DFT results

[DFT (PBEsol)] Y4RuCu3, slab model of the (110) surface, t ≈ 7 Å, outermost Cu atoms replaced with Ni: average nearest-neighbour interatomic distance = 2.817 Å, height difference Δz between the highest and lowest atoms = 4.822 Å, substituent–host nearest-neighbor distance in the film = 2.682 Å
[HSE06 hybrid DFT] tetragonal ordered Cd0.4Zn0.6Se in I-4m2, No. 119, (100)-oriented surface, thickness t = 4.1 Å: average nearest-neighbour interatomic distance = 2.441 Å, slab thickness between the outermost nuclei = 2.651 Å, shortest nearest-neighbor distance = 2.378 Å
[r2SCAN+rVV10] rhombohedral GeAs2Te4 in R-3m, No. 166, isolated sheet, layer number N = 1: average nearest-neighbour interatomic distance = 2.866 Å, height difference Δz between the highest and lowest atoms = 10.35 Å, a-axis lattice constant = 4.068 Å
[r2SCAN meta-GGA] hexagonal Sr3NBi in P63/mmc, No. 194, (11-20)-oriented surface, thickness t = 10.9 Å: average nearest-neighbour interatomic distance = 2.703 Å, slab thickness between the outermost nuclei = 10.37 Å, shortest nearest-neighbor distance = 2.421 Å
[r2SCAN meta-GGA] cubic WPd12 in Im-3, No. 204, (001)-oriented surface, thickness t = 3.7 Å: average nearest-neighbour interatomic distance = 2.570 Å, slab thickness between the outermost nuclei = 2.680 Å, shortest nearest-neighbor distance = 2.550 Å
[HSE06 hybrid DFT] rhombohedral ordered Mg0.2Cd0.4Zn0.4Se in R3m, No. 160, (11-20)-oriented surface, thickness t = 4.1 Å: average nearest-neighbour interatomic distance = 2.464 Å, slab thickness between the outermost nuclei = 2.721 Å, shortest nearest-neighbor distance = 2.379 Å
[HSE06 hybrid DFT] Ga2GeO5 in Cmcm, (001) surface, 14.4 Å film: average nearest-neighbour interatomic distance = 1.854 Å, slab thickness between the outermost nuclei = 12.53 Å, shortest nearest-neighbor distance = 1.760 Å
[r2SCAN meta-GGA] tetragonal Ba8Ca in I4/mmm, No. 139, (100)-oriented surface, thickness t = 12.8 Å (remark: doubtful: the cells may differ in a second way, such as a distortion that only some of them made, so their differences needn't come from the stated change): average nearest-neighbour interatomic distance = 4.251 Å, slab thickness between the outermost nuclei = 11.10 Å, shortest nearest-neighbor distance = 4.185 Å